First-principles data

With r²SCAN+SOC, we obtain for Sc2ZrPd (P4/mmm, No. 123) a V/N of 21 Å³ per atom.
Calculations on Cd4Hg4TeS7 (P1, No. 1) with Stillinger-Weber (force field) yield a V/N of 26 Å³ per atom.
With PET-OMat-S (machine-learned potential), we obtain for Ag6ZrSnSe8 (Amm2, No. 38) a V/N of 28 Å³ per atom.
With r²SCAN, we obtain for LiLuS2 (I41/amd) a V/N of 19 Å³ per atom.
Calculations on Pb2Sn2Se3Te (Amm2, No. 38) with r²SCAN+rVV10+SOC yield a V/N of 29 Å³ per atom.
Calculations on Cd4AsSe2I (I-4) with HSE06 yield a V/N of 31 Å³ per atom.
With HSE06+D3, we obtain for In2TeS4 (C2/m, No. 12) a V/N of 27 Å³ per atom.
With LDA+U, we obtain for Sr2NiF6 (P-3m1, No. 164) a V/N of 12 Å³ per atom.
With PET-OMat-S (machine-learned potential), we obtain for BaZnIn (C2/m, No. 12) (remark: doubtful: it relaxed to a cell whose proportions differ from the given one's by over 8%) a V/N of 31 Å³ per atom.
Calculations on MgIr4 (I4/m, No. 87) with r²SCAN+rVV10 yield a V/N of 14 Å³ per atom.
Calculations on CaNb2Ru3 (P4/mmm, No. 123) with mBEEF yield a V/N of 17 Å³ per atom.
With LDA, we obtain for Ba2Sr2Bi2S (I4/mmm, No. 139) a V/N of 38 Å³ per atom.
Calculations on BaSr2TeS2 (Cc, No. 9) with GAM yield a V/N of 34 Å³ per atom.
With PBEsol, we obtain for WSTe (F-43m) a V/N of 22 Å³ per atom.
With PBEsol+D3, we obtain for Zn2SbPI2 (Pm) a V/N of 29 Å³ per atom.
With r²SCAN, we obtain for SrNiTeO6 (P312) a V/N of 13 Å³ per atom.